formula; symmetry; functional; DOS(EF) (with SOC) [per eV per atom]
Sr₃Ir₂In₂; Pbcm; r²SCAN; 0.44